crystal	space group	case	functional	remark	net μ$_{spin}$ per cell [μB]	maximum atom-resolved spin moment [μB]
Cd4Hg4S5Te3	Pm	As substituting for Te (site 1 of 3), 1 in 6	DFT-LDA	doubtful: the moment doesn't fit the electron count, so bands are partly filled on this k-mesh	0.660	0.213